## ordered SnS$_{0.5}$Se$_{0.5}$, isolated sheet, +0.75% biaxial strain in its plane
WC results
VBM depth below vacuum: 4.41 eV

## MnIrCoPb (space group F-43m)
HSE12s results
remark: without LO-TO splitting
highest optical phonon frequency at Γ: 195 1/cm